DFT results

r2SCAN+rVV10 gives a 6-atom Ti cluster on bare TiN(100) (lowest flat-lying form) (remark: its magnetic state differs between methods) a shortest Ti-Ti bond length in the cluster of 2.67 Å, a shortest interatomic distance to N in the surface of 1.95 Å, a Q$_{Bader}$ of the cluster of 2.37 e, a net spin magnetization of the cluster by Hirshfeld partitioning of 8.0 μB and a metal–support adhesion energy of the whole cluster, with the free cluster held in its adsorbed shape (positive if bound) of 15.75 eV. r2SCAN+rVV10 gives W(110)-supported Ti6 cluster (lowest-energy 2D structure, lying flat) a shortest Ti-Ti bond length in the cluster of 2.74 Å, a shortest interatomic distance to W in the surface of 2.58 Å, a Q$_{Bader}$ of the cluster of 4.01 e, a net spin magnetization of the cluster by Hirshfeld partitioning of 0.0 μB and a metal–support adhesion energy of the whole cluster, with the free cluster held in its adsorbed shape (positive if bound) of 22.90 eV.